We ran DFT-HSE06 on Gd5Y3O12 in I212121 and found that its calculated least direct gap is 5.33 eV.